Simulation summary

Q: What does HSE06 ΔSCF on r2SCAN+rVV10 geometries give for a C atom (in C6H18HfN3; bonded to 3 H and N; one of 6 alike) of the adsorbed product of the step O-H* + Hf(NMe2)4 → O-Hf(NMe2)3* + HNMe2 on hydroxylated monoclinic ZrO2(001) surface (7.5 bridging OH/nm²) (surface concentration Γ = 0.93 nm⁻²) (remark: not checked against measurements; the product may have lower forms)?
A: The C 1s CLS referenced to C bonded to 3 H and N in free Hf(NMe2)4, average of 8 like atoms is -0.59 eV.

Q: What does r2SCAN+rVV10 give for TaCl5 adsorbed on monolayer WSe2 (freestanding) (undissociated, 0.66 molecules/nm²) (remark: not checked against measurements)?
A: The binding energy to the surface (negative if bound) is -0.47 eV.

Q: What does r2SCAN ΔSCF on r2SCAN+rVV10 geometries give for a surface Ta atom (bonded to 10 Ta, and to Si of the adsorbate; 0.1 Å above the adsorbate-free surface's top heavy atom) beside the adsorbed product of the step SiH3* → SiH2* + H* (earlier: SiH4 dissociates at its bond to H) on bare Ta(110) (coverage 0.81 per nm²) (remark: its lab check passed, but had no case like this; the product may have lower forms)?
A: The E_B(Ta 4f7/2) (E_F = 0, calibrated to one experimental line) is 22.04 eV, the tantalum 4f7/2 core-electron binding energy shift (ΔCEBE) from the same level in the substrate is 0.47 eV, the initial-state contribution to the Ta 4f7/2 core-level shift relative to the substrate peak is 0.58 eV and the final-state relaxation term in BE(Ta 4f7/2) − BE(substrate Ta 4f7/2) is -0.11 eV.

Task: estimate the r2SCAN+rVV10 result for monoclinic HfO2 (P21/c) alloyed with Al and Ta at 6.25% and 6.25% of the metal sites, respectively (coherent with the (001) plane of the polar phase at 0% biaxial strain, in its own most stable orientation, one SQS supercell (Hf28Al2Ta2O64)) (remark: not checked against measurements).
Answer: calculated VBM–CBM gap (counting any defect levels) 4.20 eV

Task: estimate the DFT-r2SCAN result for an O atom (bonded to 3 Hf at 2.10 to 2.45 Å and 1 La at 2.29 Å; bonded to the added La; 3.2 Å into the monoclinic HfO2(010) from the electrode's outer plane) at La on Ti's site (1.0 Å outside the electrode's outer plane) in a stack of monoclinic HfO2(010) between TiN(001) electrodes (remark: one small model of the interface; the stack has a lower, rebuilt form; includes a wider rearrangement of the stack).
Answer: ground-state QTAIM charge of O -1.35 e and electron gain on the core-hole atom in bands within about 1 eV of the Fermi level 0.00

Q: What does DFT-r2SCAN give for (111) cleavage through a layer of interstitial Fe in elemental silicon [Fd-3m, No. 227] (Fe areal density 1.95 nm⁻², i.e. 1 per 4 in-plane primitive cells, uncharged cell, interlayer spacing 2.36 Å at the cut)?
A: The decohesion stress at 0.25 Å opening without atomic relaxation is 16.2 GPa, the decohesion stress at 0.45 Å opening without atomic relaxation is 19.4 GPa, the decohesion stress at 0.53 Å opening without atomic relaxation is 19.6 GPa, the decohesion stress at 0.65 Å opening without atomic relaxation is 19.3 GPa, the decohesion stress at 0.9 Å opening without atomic relaxation is 17.3 GPa and the decohesion stress at 1.4 Å opening without atomic relaxation is 11.3 GPa.

Task: estimate the optB88-vdW//rev-vdW-DF2 result for the reaction MoO2(acac)2* + O* → MoO2(CH3C(O)CC(CH3)O)(acac)* + OH* on Mo(110) precovered with 4.6 O per nm² (1.75 nm² cell, acac: acetylacetonate) (remark: the same calculation in rev-vdW-DF2 missed its lab check on clean surfaces' barriers; the clean surface's cell may differ in width).
Answer: ΔE_a,app (covered − clean), with gas-phase reference states 0.83 eV

Task: estimate the r2SCAN on HSE06 geometries result for Cl on C's site next to Ti on Si's site in 4H-SiC [P63mc] (4H polytype, charge +2, spin 1/2, on the quasi-cubic site of C and the quasi-cubic site of Si, about Cs symmetry, nucleus: C with 3 Si at 1.83 to 1.88 Å and 1 Ti at 1.96 Å, 1.96 Å from the atom with the most spin).
Answer: spin density integrated over the atom's Voronoi cell -0.013 electrons

Task: estimate the PW6B95-D3(BJ)//ωB97X-D3(BJ) result for the Ti(CH3)Cl3···CH3OH precursor complex on the gas-phase protolysis pathway to Ti(CH3O)(CH3)Cl2 + HCl (singlet state) (remark: not checked against measurements).
Answer: ΔH_298 with respect to the isolated reactants -42.9 kJ mol⁻¹

Q: What does binary-encounter-Bethe (BEB) theory on G0W0 levels//ωB97X-D3(BJ) give for gaseous SiI4 (name: silicon tetraiodide) (remark: not checked against measurements)?
A: The total ionization cross section at an incident electron energy of 70 eV is 24.5 Å², the total ionization cross section at an incident electron energy of 100 eV is 22.2 Å², the total ionization cross section at an incident electron energy of 200 eV is 15.9 Å², the total ionization cross section at an incident electron energy of 500 eV is 8.62 Å² and the total ionization cross section at an incident electron energy of 1000 eV is 5.05 Å².

Q: What does PBEsol on r2SCAN geometries give for one impact of a neutral 50 eV Ar atom on free-standing SLG (at normal incidence, lateral offsets 0.76 Å and 0.86 Å from two C atoms at the top, surface at 0 K, at F_max on the projectile) (remark: not checked against measurements; one trajectory, not a mean)?
A: The potential energy relative to the slab at rest and the projectile at infinity is 21.04 eV.

Q: What does RPBE//rev-vdW-DF2 give for the reaction CH* → C* + H* on Si-terminated tetragonal WSi2(112) precovered with 12.1 O per nm² (1.24 nm² surface supercell) (remark: the surface itself rearranges; the layer rearranges into a higher form than its reference, and a lower one may exist; may include a further rebuilding of the surface)?
A: The E_a from the adsorbed reactant is 0.86 eV, the reverse activation barrier from the separately adsorbed products is 0.22 eV and the ΔE_a,app (covered − clean), with gas-phase reference states is -0.15 eV.